A (110)-oriented film of Y2Si2O7 (thickness ~11 Å, S replacing the outermost O atoms) was studied in WC, where its electron affinity (EA) equals 2.50 eV. The (110) facet of orthorhombic tridymite (SiO2) [#20] (13.0 Å thick film) was studied in PBEsol, where its electron affinity (EA) equals 4.74 eV. Experimentally, SiO2 (phase not stated) has an electron affinity of 0.9 eV.